WPt6Sn in P4/mmm, tetragonal by MACE-MPA-0 (machine-learned potential) → incompressibility 213 GPa
K2AlInSb2 in Cm, monoclinic by DFT-LDA → incompressibility 26 GPa
Zr3S in P6322 by DFT-LDA → incompressibility 126 GPa
Zn3HgS2Se2 in R3m, rhombohedral by SevenNet-0 (machine-learned potential) → incompressibility 56 GPa
MnWP2 in P6_3/mmc, hexagonal by r2SCAN meta-GGA (remark: doubtful) → incompressibility 156 GPa
IrGe2 in Fm-3m by vdW-DF2 → incompressibility 114 GPa
Ba2TaPt4Si3 in P-4m2, tetragonal by DFT (PBEsol) → incompressibility 125 GPa
TaWAl10 in P312 by PET-OMat-S (machine-learned potential) → incompressibility 112 GPa
RhGa2 in Fm-3m, cubic by PET-OMat-S (machine-learned potential) → incompressibility 108 GPa
Sc2OS2 in P4/nmm, tetragonal by rVV10 → incompressibility 89 GPa
Rb2Pb2PAs in P3m1, trigonal by r2SCAN meta-GGA → incompressibility 24 GPa
gallium vanadate (GaVO4) in Cmmm, orthorhombic, at the lattice parameters of GaTaO4 by DFT (PBEsol) → incompressibility 111 GPa
Ag2CdSnS4 in Ama2, orthorhombic by SevenNet-l3i5 (machine-learned potential) → incompressibility 50 GPa
lithium uranate (Li2UO4) in Cmmm, orthorhombic by MACE-MPA-0 (machine-learned potential) (remark: doubtful: it relaxed to a cell whose proportions differ from the given one's by over 8%) → incompressibility 45 GPa
Cu4IrNiAl6 in P4mm, tetragonal by SevenNet-l3i5 (machine-learned potential) → incompressibility 112 GPa
Lu2SnSe in R-3m, rhombohedral by DFT (PBEsol) → incompressibility 67 GPa
Heusler TiRu2Ga in Fm-3m, cubic by r2SCAN meta-GGA → incompressibility 232 GPa
Nb4Co3Ni3Ga2 in Pm by PET-OMat-S (machine-learned potential) → incompressibility 183 GPa
CaGa2Te4 in Cccm by PET-OMat-S (machine-learned potential) → incompressibility 23 GPa
RbLiWO4 in P63, on the lattice of RbLiCrO4 by r2SCAN meta-GGA → incompressibility 49 GPa
HgBe4SSe4 in R3m, rhombohedral by PET-MAD-S 1.6 (machine-learned potential) → incompressibility 69 GPa
Mo2IrGe2 in P4/mbm, tetragonal by MACE-MPA-0 (machine-learned potential) → incompressibility 214 GPa
Sn3Si3N8 in C2, monoclinic by PET-OMat-S+D3(BJ) (machine-learned potential) → incompressibility 174 GPa
Be4FePb in F-43m, cubic by AM05 → incompressibility 131 GPa